Simulation summary

Mg2Cd3ZnSe6 (space group Cm), neutral Mg vacancy (site 2 of 2), 36-atom cell | SCAN+rVV10 (remark: doubtful: the moment doesn't fit the electron count, so bands are partly filled on this k-mesh) | net spin magnetic moment per cell: 1.734 μ_B | max. atomic spin moment ms: 0.206 μ_B
davemaoite (calcium metasilicate) (space group No. 221), Co substituting for Ca, 25% Co-doped | DFT (PBEsol) | net spin magnetic moment per cell: 3 μ_B
Fr4AuCl3 (space group Cmmm), neutral Fr vacancy (next to 1 Au and 5 Cl), 32-atom cell | DFT (PBEsol) (remark: doubtful: the moment doesn't fit the electron count, so bands are partly filled on this k-mesh) | net spin magnetic moment per cell: 0.581 μ_B | max. atomic spin moment ms: 0.174 μ_B
Cs2NbOCl5 (space group I4mm), neutral Cl vacancy (site 2 of 2), 36-atom cell | r2SCAN meta-GGA (remark: doubtful) | net spin magnetic moment per cell: 1 μ_B | max. atomic spin moment ms: 0.266 μ_B
SnGe2SiO8 (space group No. 10), neutral Ge vacancy, 48 atoms per supercell | r2SCAN+rVV10 | net spin magnetic moment per cell: 4 μ_B | max. atomic spin moment ms: 0.672 μ_B
MgLi2GeS4 (space group No. 82), Sb substituting for Ge, on 1 of 5 sublattice sites | DFT (PBEsol) | net spin magnetic moment per cell: 1 μ_B | max. atomic spin moment ms: 0.139 μ_B
L12 Pd3Fe, Ta substituting for Pd, on 1 of 24 sublattice sites | rev-vdW-DF2 (remark: doubtful) | net spin magnetic moment per cell: 30.42 μ_B
Ti2ZrCaO7 (space group No. 5), P substituting for O (site 3 of 4), on 1 of 21 sublattice sites | r2SCAN meta-GGA | net spin magnetic moment per cell: 1 μ_B | max. atomic spin moment ms: 0.469 μ_B